Ca₂FeO₃Br (space group #129)
functional: rVV10
remark: not the ground state
total magnetic moment per atom: 0.60 Bohr magnetons per atom